Task: estimate the HSE06@PBE result for chalcopyrite InGaP2 ((001) plane strained biaxially by -1.5%).
Answer: calculated smallest valence-to-conduction band gap at the same k-point 2.018 eV
Experiment gives unstrained Ga0.5In0.5P (alloy, F-43m) a band gap of 1.85 eV (direct).

Q: What does SevenNet-l3i5 (machine-learned potential) give for CoSi (space group P63/mmc) (initially wurtzite)?
A: The atomic volume is 15 Å³ per atom.